Simulation summary

According to RPBE + defect scattering theory, C at a vacancy of Pt near Pt on Si's site in PtSi [Pnma, orthorhombic] (remark: not checked against measurements; the crystal distorts easily, so it may depend on the cell; may depend on the cell's size) has a Tr(Δρ0)/(3c) (c → 0) of 64.0 μΩ cm per at.%.